Computed values

formula  case  method  remark  binding energy to a neighbouring Ru vacancy (positive if they attract) [eV]  barrier to hop into a neighbouring Ru vacancy [eV]
Pt_Ru in a-Ru50Zr50  mean over sites  r2SCAN  not checked against measurements; a learned potential made the glass; sites were chosen for an easy hop of the host's atom  0.05  1.00